tetragonal Ag$_2$MgGeS$_4$ [I-4] by r²SCAN -> volume 22 Å^3/atom
Sc4TlAl [P-6m2] by PBEsol -> density ρ 5.27 g/cc, energy relative to the most stable decomposition products 6 meV atom⁻¹, total DOS at the Fermi energy 1.38 per eV per atom